formula; symmetry; case; theory; remark; surface energy per unit area [J/m²]
(110)-oriented Ti2SnO6 surface; P4_2/mnm, No. 136; -; r2SCAN+rVV10; -; 0.99
(0001)-oriented Th2PbC surface; R-3m, No. 166; -; DFT (r2SCAN); -; 1.24
HfTcB2; Pnma; (201) surface; DFT (r2SCAN); -; 2.98
(011)-oriented PrRhIn4 surface; Pmma, No. 51; -; r2SCAN+rVV10; -; 1.16
(02-21)-oriented Zr2Se3 surface; R-3, No. 148; -; DFT (r2SCAN); -; 0.69
LuMnGe2; Cmmm; (021) surface; DFT (r2SCAN); -; 1.41
Ba2CuSn3; Fmmm; (012) surface; r2SCAN+rVV10; -; 0.73
(311)-oriented spinel MgRh2O4 surface; -; -; DFT (r2SCAN); -; 1.94
(310)-oriented Fe8Ga surface; I4/mmm, No. 139; -; DFT (r2SCAN); -; 2.32
ZnInAsSe; Pmn21; (110) surface; DFT (r2SCAN); -; 0.54
(10-11)-oriented CaP surface; P-62m, No. 189; -; DFT (r2SCAN); may be polar; 0.96
(11-20)-oriented Ga3SiCN3 surface; P3m1, No. 156; -; DFT (r2SCAN); -; 2.13
Y4IrCd; F-43m; (100) surface; DFT (r2SCAN); -; 1.20
(0001)-oriented Ce6PaO12 surface; R-3, No. 148; -; DFT (r2SCAN); -; 0.75
(10-10)-oriented Ba3InRu2O9 surface; P6_3/mmc, No. 194; -; DFT (r2SCAN); -; 0.95
(101)-oriented MnNi6Ge surface; P4/mmm, No. 123; -; DFT (r2SCAN); -; 2.20